First-principles data

PBEsol run on Pb5CdSeTe5 [P3m1], on the lattice of Pb5ZnSeTe5 finished: conduction-band effective mass = 0.16 mₑ
LDA run on GaV3 [P63/mmc, No. 194] finished: V/N = 13 A^3/atom